Computed values

Formula & Symmetry & Case & Theory & Remark & Result \\
\hline
C$_{2}$H$_{2}$* → CHC* + H* on Mo(110) & - & - & rev-vdW-DF2 & - & d(C–H) at the transition state for the bond being cleaved 1.69 Å; rigid-slab imaginary frequency at the first-order saddle point, given as a positive number 1006 cm^-1; net charge on the adsorbate at the saddle point (Bader partitioning) -1.33 e; change in forward activation energy on including zero-point energy -0.17 eV \\
cubic Si & Fd$\bar{3}$m & (111) cleavage through a layer of substitutional P on Si sites, 1 P per 4 primitive in-plane unit cells (planar density 1.95 × 10¹⁴ cm⁻²), electrically neutral cell, fracture plane between layers initially 2.36 Å apart & r2SCAN+rVV10 on r2SCAN geometries & not checked against measurements & change in the work of rigid separation from the pure host value, per phosphorus atom -1.51 eV; ideal cleavage strength (rigid separation, estimated at the opening where the r2SCAN stress peaks) 19.9 GPa; relative change in peak traction compared with the pure crystal, estimated at the r2SCAN peak opening -12.3 % \\
amorphous phase of In-Ga-Zn-O with 2:1:1 cation stoichiometry & - & O atom (bonded to 1 In, 1 Ga and 1 Zn; 3.02 Å from the defect) at an O vacancy holding one H (charge +1; as H on metal; the missing O was bonded to 1 In, 1 Ga and 1 Zn; nearest metals Ga at 1.7 Å, Zn at 2.1 Å, In at 2.1 Å, In at 3.6 Å and In at 3.8 Å) & DFT-r2SCAN & not checked against measurements; a learned potential made the glass; without the cell's charged background, about 0.2 eV higher per unit of positive charge; with the core hole its sign may differ & O 1s binding energy shift in the initial-state approximation, relative to the O mean in the pristine film -0.06 eV; defect-induced initial-state shift in the O 1s binding energy of the same atom 0.01 eV \\
Co–Pt pair (neutral atoms, isolated) & - & lowest state found, a positive value means Pt is the positive end of the dipole & scalar-relativistic r2SCAN & - & dipole at 0.8 Å internuclear separation 0.61 D; dipole at 0.9 Å internuclear separation 0.99 D; dipole at 1 Å internuclear separation 1.42 D; dipole at 1.1 Å internuclear separation 1.74 D; dipole at 1.2 Å internuclear separation 1.45 D; dipole at 1.3 Å internuclear separation 0.74 D \\
gas-phase release of a singly charged oxygen cation from SbO$_{2}$F⁺ to form SbOF & - & - & ωB97M-V//ωB97X-D3(BJ) & not checked against measurements & energy change on dissociation at 0 K 4.24 eV \\
clean Si0.25Ge0.75(001)-2×1 & - & band of the bend of SiH bonded to two Cl and Si (the lower in wavenumber of 2 such; one mode per cell) at the reacting site after the step SiH2Cl2(g) → SiHCl2* + H* (at the two atoms of one dimer (bare Si and bare Si)), 2.5 nm² cell & r2SCAN+rVV10 & the product may have lower forms & harmonic wavenumber 743 cm^-1; harmonic frequency ω of the deuterated analog (D for H) 579 cm^-1 \\
Li–K pair (neutral atoms, isolated) & - & lowest electronic state found, unrestricted calculation & scalar-relativistic r2SCAN & - & net unpaired electron count at an internuclear distance of 0.6 Å 2; net unpaired electron count at an internuclear distance of 0.7 Å 0.00; net unpaired electron count at an internuclear distance of 0.8 Å 0.00; net unpaired electron count at an internuclear distance of 0.9 Å 0.00; net unpaired electron count at an internuclear distance of 1 Å 0.00; net unpaired electron count at an internuclear distance of 1.1 Å 0.00 \\
m-HfO$_{2}$ & - & nearest-neighbor Si$_\text{Hf}$–C$_\text{O}$ pair, charge -2, on the O site with 4 Hf at 2.14 to 2.25 Å, atom: Hf with 6 O at 2.05 to 2.27 Å and 1 C at 2.27 Å, 2.3 Å from the defect & PBEsol ΔSCF on r2SCAN geometries & such values missed their lab check, which had only other elements; the frozen core may make Hf's shifts 10 to 20% too large & Hf 4f XPS chemical shift relative to the defect-free host -1.17 eV \\